PBEsol on HSE06 geometries run on monoclinic HfO2 in P21/c, Mo on Hf's site, charge 0, spin 1, about C1 symmetry, nucleus: Mo with 7 O at 2.01 to 2.19 Å, part of the defect and with the most spin (remark: transition-metal guests' couplings missed their lab check; the orbital term is left out, and may be large) finished: isotropic ⁹⁵Mo hyperfine coupling a = 62.7 MHz, axial ⁹⁵Mo hyperfine coupling b (A∥ = a + 2b) = -9.30 MHz
r2SCAN on HSE06 geometries run on elemental silicon, point defect Mo_{Si}, charge -1, spin 1/2, about D2d symmetry, nucleus: Mo with 4 Si at 2.41 Å, part of the defect and with the most spin (remark: transition-metal guests' couplings missed their lab check; the orbital term is left out, and may be large) finished: isotropic ⁹⁵Mo hyperfine coupling a = 18.6 MHz, axial ⁹⁵Mo hyperfine coupling b (A∥ = a + 2b) = -10.9 MHz